Simulation summary

GLLB-SC gives MgGeAs2 in I-42d (at 1 GPa) a hole conductivity effective mass (directional harmonic mean) of 0.222 m₀.
mTASK predicts that tetragonal Al4BAs5 in I-4m2 (lattice fixed to that of Al4BP5) has a hole conductivity effective mass (directional harmonic mean) of 0.318 m₀.
SCAN+rVV10 gives cubic LaSn2TaO6 (lanthanum tin tantalum oxide) in Fm-3m a hole conductivity effective mass (directional harmonic mean) of 0.465 m₀ and a median optical transition energy of 4.707 eV.
PBEsol predicts that rhombohedral PbCd4Se5 (lead cadmium selenide) in R3m (lattice fixed to that of PbCd4S5) has a hole conductivity effective mass (directional harmonic mean) of 0.631 m₀.
GLLB-SC predicts that GeSiO4 in Fdd2 (+1.5% uniaxial strain along [001]) has a hole conductivity effective mass (directional harmonic mean) of 2.848 m₀.
PBEsol predicts that triclinic Tl2GeSe3 in P-1 ((001) in-plane biaxial strain of +1.5%, no out-of-plane cell relaxation) has a hole conductivity effective mass (directional harmonic mean) of 0.590 m₀, a strain energy per atom of 1.361 meV atom⁻¹ and a mean in-plane stress σ_∥ (positive = tensile) of 0.573 GPa.
LDA (VWN) gives α-SnSe in Pnma (+2.4% shear strain between [100] and [010]) a hole conductivity effective mass (directional harmonic mean) of 0.299 m₀. Experiment gives unstrained SnSe (orthorhombic, Pnma) a hole mass of 0.15 m_e (density-of-states).
rVV10 gives C14H14N4O4 in P-1 (+4.5% biaxial strain in the (100) plane) (remark: doubtful) a hole conductivity effective mass (directional harmonic mean) of 8.831 m₀.